{"formula": "orthorhombic AgSn₂Sb₃", "sg": "Immm, orthorhombic", "xc": "r2SCAN", "density [g cm⁻³]": 7.28, "E_compound − E_competing phases [meV/atom]": 107, "cohesive energy E_c [eV atom⁻¹]": 2.74, "D(E_F) [per eV per atom]": 0.49}
{"formula": "trigonal CrNbI₆", "sg": "P3̄1m, trigonal", "xc": "HSE06", "theoretical VBM–CBM gap [eV]": 0.89}
{"formula": "monoclinic Pt₅Ge", "sg": "C2/m, monoclinic", "xc": "r2SCAN", "shear modulus of elasticity [GPa]": 53, "E-modulus [GPa]": 147}
{"formula": "cubic SrZr₆₃", "sg": "Im3̄m, cubic", "xc": "r2SCAN", "remark": "the magnetic order is undecided", "max. atomic moment [Bohr magnetons]": 0.30, "saturation magnetization [T]": 0.01, "magnitude of the spin polarisation P at the Fermi energy [%]": 12, "magnetic energy difference ΔE = E_other − E_FM (lowest-energy other order) [meV per magnetic atom]": -3}
{"formula": "tetragonal Sr₈As₅Br", "sg": "I4̄, tetragonal", "xc": "r2SCAN+rVV10", "enthalpy of formation [eV atom⁻¹]": -1.52}
{"formula": "CrB-type niobium monoboride(010) surface", "sg": "Cmcm, orthorhombic", "xc": "RPBE", "E_ad of N using RPBE [eV]": -2.34}
{"formula": "hexagonal MnZn₁₅(0001) surface", "sg": "P6̄m2, hexagonal", "xc": "r2SCAN", "remark": "on the first side of (0001), next to Zn", "DFT-r2SCAN reaction barrier for H₂O dissociation from the adsorbed molecular precursor [eV]": 1.25, "r2SCAN H₂O(g) dissociative chemisorption barrier [eV]": 1.05, "final-state energy for H₂O dissociation onto adjacent sites (r2SCAN) [eV]": 0.08, "TS energy for H₂O bond scission calculated with the r2SCAN meta-GGA [eV]": 1.05}
{"formula": "monoclinic Cs₂(SH)I", "sg": "P2₁/m, monoclinic", "xc": "r2SCAN+rVV10", "theoretical E_g (direct) [eV]": 3.85}
{"formula": "tetragonal Zn₅SeS₄(101) surface", "sg": "I4̄m2, tetragonal", "xc": "r2SCAN", "γ_surf [J/m2]": 0.61}
{"formula": "B2 NiGa", "sg": "Pm3̄m, cubic", "xc": "r2SCAN", "shear modulus of elasticity [GPa]": 51, "E-modulus [GPa]": 140}
{"formula": "cubic CuAlCr₄S₈", "sg": "F4̄3m, cubic", "xc": "r2SCAN", "theoretical VBM–CBM gap [eV]": 1.33}
{"formula": "hexagonal ZrTi₃(112̄0) surface", "sg": "P6₃/mmc, hexagonal", "xc": "r2SCAN", "γ_surf [J/m2]": 2.03}
{"formula": "tetragonal ZrTaN(001) surface", "sg": "P4/nmm, tetragonal", "case": "slab: large", "xc": "RPBE", "E_ad of H using RPBE [eV]": 0.27}
{"formula": "monoclinic ZnMnSi₂O₆", "sg": "C2/c, monoclinic", "xc": "r2SCAN+U", "enthalpy of formation [eV atom⁻¹]": -2.63}
{"formula": "rhombohedral NH₄(HF)₃F", "sg": "R3c, rhombohedral", "xc": "r2SCAN+rVV10", "magnetic moment [μ_B/atom]": 0.00}
{"formula": "tetragonal Zr₃Zn(101) surface", "sg": "I4/mmm, tetragonal", "xc": "PBEsol", "E_vac − E_F [eV]": 3.92}